DFT results

According to GFN1-xTB (tight binding), GaAlP2 (R3m, rhombohedral) (uniaxial [1-100] strain of -3%) has a mean atomic volume of 21.6 A^3/atom. According to GGA-PBEsol, CsKPb2I6 (P4/mmm, tetragonal) has a mean atomic volume of 48.8 A^3/atom.